First-principles data

3C-SiC [F-43m], Se on C's site, charge +2, no free-carrier scattering, 1e20 defects/cm³ | r2SCAN + T-matrix and Boltzmann transport (remark: this method missed its lab check on dopants that give free carriers; the defect's scattering is probably a little low; may not be converged in the phonon mesh) | reduction of the lattice thermal conductivity at 300 K: 57 % | added thermal resistivity at 300 K: 2.6 m K/kW